Computed values

With N12, we obtain for tetragonal Ga2S2Te [I41md, tetragonal] a mean clamped-ion dielectric constant of 6.084, an orientationally averaged refractive index in the long-wavelength limit of 2.467 and a birefringence n_∥ − n_⊥ relative to the optic axis of -0.103.
With DFT (LDA), we obtain for rhombohedral Na2SiTeO6 [R3, rhombohedral] a mean clamped-ion dielectric constant of 3.163, an orientationally averaged refractive index in the long-wavelength limit of 1.779 and a birefringence n_∥ − n_⊥ relative to the optic axis of -0.211.
Calculations on Sn2AuI7 [P-1] with DFT (r2SCAN) (remark: doubtful) yield a mean clamped-ion dielectric constant of 7.613 and an orientationally averaged refractive index in the long-wavelength limit of 2.759.
Calculations on tetragonal BaTiN2 [P4/nmm, tetragonal] with DFT-PBEsol (remark: doubtful) yield a mean clamped-ion dielectric constant of 10.38 and an orientationally averaged refractive index in the long-wavelength limit of 3.221.
Calculations on monoclinic Mg4ZnS2TeSe2 [Cm, monoclinic] with r2SCAN+D4 yield a mean clamped-ion dielectric constant of 4.626 and an orientationally averaged refractive index in the long-wavelength limit of 2.151.
With DFT-PBEsol, we obtain for trigonal MgCdZnO3 [P-3m1, trigonal] (-3% [0001] uniaxial strain, lateral dimensions fixed) (remark: doubtful) a mean clamped-ion dielectric constant of 4.968 and an orientationally averaged refractive index in the long-wavelength limit of 2.229.
With DFT-PBEsol, we obtain for triclinic Ga4AlAs2N3 [P1, triclinic] (remark: doubtful) a mean clamped-ion dielectric constant of 9.827 and an orientationally averaged refractive index in the long-wavelength limit of 3.135.
With DFT (LDA), we obtain for MgCd3SeS3 [Amm2] (remark: doubtful) a mean clamped-ion dielectric constant of 6.148 and an orientationally averaged refractive index in the long-wavelength limit of 2.479.
Calculations on Ga2Al2BP5 [R3m] with DFT-PBEsol (remark: doubtful) yield a mean clamped-ion dielectric constant of 9.755 and an orientationally averaged refractive index in the long-wavelength limit of 3.123.
Calculations on K2SnH6 [P-3m1] with DFT-PBEsol (remark: doubtful) yield a mean clamped-ion dielectric constant of 3.888 and an orientationally averaged refractive index in the long-wavelength limit of 1.972.
Calculations on monoclinic Mg6TeS5 [Cm, monoclinic] with DFT (LDA) yield a mean clamped-ion dielectric constant of 4.487 and an orientationally averaged refractive index in the long-wavelength limit of 2.118.
Calculations on tetragonal MgCu2HfTe4 [I-42m, tetragonal] (-1% biaxial strain parallel to (001)) with DFT-PBEsol (remark: doubtful) yield a mean clamped-ion dielectric constant of 10.32 and an orientationally averaged refractive index in the long-wavelength limit of 3.212.